Calculated properties

| compound | space group | case | method | shortest Ar–Al bond length, q = +2 [Å] | shortest Ar–Al bond length, q = 0 [Å] |
|---|---|---|---|---|---|
| tetragonal ordered In0.5Al0.5P | P-4m2, #115 | point defect Ar_{i} | HSE06 | 2.51 | 2.58 |